First-principles data

[r2SCAN+rVV10] Sn2(BF4)F3 [Pnma]: formation energy = -2.73 eV per atom
[r2SCAN+U] V₀.₇₅Al₁.₂₅O₃ [C2/c, monoclinic], statistically disordered mixed crystal: formation energy = -3.03 eV per atom
[r2SCAN+rVV10] ThOBr [R3̄m, rhombohedral]: formation energy = -2.96 eV per atom
[r2SCAN+U] Y0.125Ca0.875TiO3 [Pnma], random alloy: formation energy = -3.48 eV per atom
[DFT-r2SCAN] PbSb2O6-type SrSb₂O₆ [P3̄1m, trigonal]: formation energy = -2.08 eV per atom
[DFT-r2SCAN] LuNiBC [P4/nmm, tetragonal]: formation energy = -0.64 eV per atom
[r2SCAN+U] ZnCrFeO4 [Fd-3m], random alloy: formation energy = -1.98 eV per atom
[r2SCAN+U] V₀.₁₂₅Ge₀.₈₇₅O₂ [P4₂/mnm, tetragonal], statistically disordered mixed crystal: formation energy = -1.99 eV per atom
[DFT-r2SCAN] Fe₀.₄₆₇Co₀.₅₃₃Ti₂S₄ [C2/m, monoclinic], statistically disordered mixed crystal (remark: One of its two starts of the spins gave no result, and may have been far lower, so its energies are only upper limits): formation energy = -1.33 eV per atom
[r2SCAN+U] Ni₁.₅Zn₀.₅P₂O₇ [C2/m, monoclinic], statistically disordered mixed crystal: formation energy = -2.14 eV per atom
[DFT-r2SCAN] Cr₀.₅Ti₀.₅B₂ [P6/mmm, hexagonal], statistically disordered mixed crystal: formation energy = -0.71 eV per atom